Computed values

clean (110) face of GaSb, reaction Ga(C2H5)3(g) → Ga(C2H5)2* + C2H5* (dissociative adsorption; Ga(C2H5)2 goes to the Sb atom and C2H5 to the Ga atom) at two bonded surface atoms (bare Ga and bare Sb), 1.58 nm² cell
functional: transition-state theory on HSE06-D3(BJ)//r²SCAN+rVV10
remark: r2SCAN+rVV10 missed its lab check on barriers
log10 of the rate constant of crossing the barrier in s⁻¹ (from the adsorbed state, 400 °C): 9.3
log10 of the rate constant of crossing the barrier in s⁻¹ (from the adsorbed state, 550 °C): 9.8
log10 of the rate constant of crossing the barrier in s⁻¹ (from the adsorbed state, 700 °C): 10.2

ZnO (zinc oxide), Ag(Zn)-Liᵢ complex, charge 0, Cs symmetry, local vibrational mode: the 4th highest of 6, in a phonon gap
functional: r²SCAN
share of the mode's kinetic energy (on the defect's Li): 0.51
share of the mode's kinetic energy (on a nearby O): 0.12
share of the mode's kinetic energy (on an O 1.83 Å from the defect's Li): 0.05
share of the mode's kinetic energy (on an O 1.82 Å from the defect's Li): 0.04
share of the mode's kinetic energy (on a Zn 2.49 Å from the defect's Li, the higher in share of 2 such): 0.04
share of the mode's kinetic energy (on a Zn 2.49 Å from the defect's Li, the lower in share of 2 such): 0.04

rutile SnO₂, clean (110) surface, ordered monolayer of the thiol C6H5F9S (R-SH → RS* + H*, R = 1H,1H,2H,2H-perfluorohexyl, H* on a surface anion), 1.86 molecules per nm², 2 per cell
functional: optB88-vdW on rev-vdW-DF2 geometries
remark: not checked against measurements; sensitive to the slab's thickness
reaction energy per molecule (from the uncoated surface and the gas, negative if favourable): -2.63 eV

reaction Co(acac)2* → Co(acac)* + acac* on Co/Si-terminated CoSi2(110), acac: acetylacetonate
functional: rev-vdW-DF2
remark: this method missed its lab check
activation barrier from the adsorbed reactant: 0.94 eV
energy of the transition state relative to the gas-phase reactant: -2.14 eV

adsorbate-free Rh (111) facet, Ga atom (bonded to 3 Cl, and to Rh of the surface) of intact adsorbed GaCl3, coverage 1.01 per nm²
functional: PBEsol ΔSCF on r²SCAN+rVV10 geometries
remark: its lab check passed, but had no case like this; its calibration, in a metal, may not carry over; at best metastable, as a reacted form is lower
core-level Ga 2p3/2 binding energy (from the Fermi level, calibrated to one measured line): 1116.64 eV

gaseous NbCl5(OMe2), name: pentachloro(dimethyl ether)niobium
functional: binary-encounter-Bethe (BEB) theory on G0W0 levels//ωB97X-D3(BJ)
remark: not checked against measurements
electron-impact ionization rate coefficient (Maxwellian electrons, kT = 2 eV): 5.9e-16 m³/s
electron-impact ionization rate coefficient (Maxwellian electrons, kT = 3 eV): 5.6e-15 m³/s
electron-impact ionization rate coefficient (Maxwellian electrons, kT = 5 eV): 3.9e-14 m³/s
electron-impact ionization rate coefficient (Maxwellian electrons, kT = 10 eV): 2.1e-13 m³/s

AbC BcA-stacked ZrSSe/SnS₂ heterobilayer with ZrSSe on top, ordered Se-Zr-S from the bottom, sites lettered from the bottom, anions in capitals, strained to a common lattice
functional: HSE06-D3(BJ) on r²SCAN+rVV10 geometries
remark: not checked against measurements; sensitive to the layer spacing, which this method didn't relax
energy relative to AbC AbC stacking: 24.64 meV per unit cell

bare (111)-oriented Cu, band of the antisymmetric C-H stretch of CH3 bonded to Si (6 modes per cell) at the reacting site after the step SiMe3(NMe2) → SiMe3* + NMe2*, 0.9 nm² cell
functional: r²SCAN+rVV10
remark: the product may have lower forms
mean length of the stretching bonds: 1.095 Å
Cartesian force constant between the bond's two atoms (along the bond): 29.7 eV/Å²